Task: estimate the r²SCAN result for the (10-10) surface of Y3Rh2PdIn3 (P-62m) (12.9 Å film).
Answer: average nearest-neighbor distance 2.803 Å, distance between the top and bottom atomic planes of the slab 11.43 Å and minimum distance between any two atoms 2.736 Å

Task: estimate the LDA result for S substituting for F (site 3 of 3) in Ge2SnF8 (C2/m) (1 in 24).
Answer: net spin magnetic moment per cell 1 μB and largest on-site spin moment 0.356 μB